Calculated properties

Crystal & System & Method & TS Rh···C distance (bond cleavage) [Å] & TS imaginary mode frequency with a frozen slab (absolute value) [cm^-1] & Transition-state net Bader charge of the adsorbate [e] & Zero-point energy correction to the forward activation energy [eV] \\
\hline
reaction RhCp(CO)2* → RhCp(CO)* + CO* on Rh(211) precovered with 11.2 H per nm² & 1.78 nm² cell & rev-vdW-DF2 & 2.61 & 105 & -0.41 & -0.03 \\